[r2SCAN+U] BiMnInO6 (P-31c): electron effective mass m* = 0.39 m0
[r2SCAN+rVV10] barium yttrium aluminum telluride BaYAlTe4 (P21/m, #11): electron effective mass m* = 0.51 m0
[r2SCAN+rVV10] Tl5PS4Cl2 (Amm2, #38): electron effective mass m* = 0.44 m0
[DFT (r2SCAN)] LaMgGeF (P4/nmm, #129): electron effective mass m* = 0.32 m0
[r2SCAN+rVV10] C10H8O6Pb (C2/c, #15): electron effective mass m* = 3.30 m0
[r2SCAN+rVV10] 6H-CdI2 (P3m1, #156): electron effective mass m* = 0.56 m0
[DFT (r2SCAN)] La4As2O4S5 (P1, #1): electron effective mass m* = 2.40 m0
[DFT (r2SCAN)] PtSiS (Pca21): electron effective mass m* = 0.30 m0
[r2SCAN+rVV10] potassium thallium bromide K3TlBr6 (P21/c, #14): electron effective mass m* = 1.70 m0
[r2SCAN+rVV10] copper gallium aluminum telluride CuGa4AlTe8 (P-42m, #111): electron effective mass m* = 0.34 m0
[r2SCAN+rVV10] gold aluminum sulfide AuAlS2 (C2/c, #15): electron effective mass m* = 0.81 m0
[r2SCAN+rVV10] sodium thallium holmium bromide Na2TlHoBr6 (R3, #146): electron effective mass m* = 2.50 m0
[DFT (r2SCAN)] sodium thallium gallium fluoride Na2TlGaF6 (R3, #146): electron effective mass m* = 0.83 m0
[DFT (r2SCAN)] lithium silver ruthenium fluoride Li2AgRuF8 (Cmmm, #65): electron effective mass m* = 1.40 m0
[r2SCAN+rVV10] Rb2SnCl2F2 (I4/mmm, #139): electron effective mass m* = 0.65 m0
[r2SCAN+rVV10] C28H24HgN2O2S2 (P-1, #2): electron effective mass m* = 21.00 m0
[r2SCAN+U] Li4Mn3Sb(PO4)4 (P1, #1): electron effective mass m* = 12.00 m0
[r2SCAN+rVV10] InGa2Sb3 (Cc): electron effective mass m* = 0.03 m0
[r2SCAN+rVV10] C5H5N3OS (P21/c, #14): electron effective mass m* = 1.60 m0
[r2SCAN+rVV10] Rb2RuBr2Cl4 (I4/mmm, #139): electron effective mass m* = 3.40 m0
[DFT (r2SCAN)] AuRhTeO6 (P-31c, #163): electron effective mass m* = 1.10 m0
[DFT (r2SCAN)] radium platinum sulfide RaPt2S4 (P21/m, #11): electron effective mass m* = 1.10 m0
[r2SCAN+U+rVV10] Rb2NaVI6 (C2/m): electron effective mass m* = 4.00 m0
[DFT (r2SCAN)] RbAu(SeO4)2 (P-1, #2): electron effective mass m* = 12.00 m0